compound; symmetry; system; method; smallest direct quasiparticle gap from G0W0 on top of HSE06 [eV]; G0W0 offset of the lowest direct gap above the band gap (HSE06 starting point) [eV]; experiment
In3As5F12; P63mc, no. 186; start: HSE06; G0W0@HSE06; 4.08; 0.04; -
Na2Cd3S6; C2, no. 5; -; G0W0@HSE06; 2.41; 0.00; -
ScGeIF5; Cm, no. 8; start: HSE06; G0W0@HSE06; 5.18; 0.16; -
Ca2CdO3; I4/mmm; -; G0W0@HSE06; 4.57; 0.79; -
Rb4WS5; P21, no. 4; start: HSE06; G0W0@HSE06; 2.56; 0.08; -
Na2CdOF2; I4/mmm, no. 139; -; G0W0@HSE06; 5.32; 2.11; -
PtN2; Pa-3; -; G0W0@HSE06; 2.85; 0.35; -
Na2Cd12Se2S13; P1, no. 1; start: HSE06; G0W0@HSE06; 1.97; 0.00; -
K8SrCaW4ReO20(AsO4); P1, no. 1; start: HSE06; G0W0@HSE06; 6.42; 0.00; -
B2S3; Cm; -; G0W0@HSE06; 4.64; 0.04; -
AgBiF4; I41/amd, no. 141; -; G0W0@HSE06; 6.59; 0.12; -
RbNaS2; P-62m; -; G0W0@HSE06; 4.20; 0.27; -
CsScGeI6; F-43m, no. 216; -; G0W0@HSE06; 3.60; 0.28; -
NaMo3Se3; P63/m; start: HSE06; G0W0@HSE06; 0.47; 0.07; -
HfCuAsSe; P3m1, no. 156; start: HSE06; G0W0@HSE06; 1.13; 0.61; -
triclinic WO3; -; -; G0W0@HSE06; 3.50; 0.00; band gap 2.6 eV (δ (triclinic), before transition to ε phase near -40 C)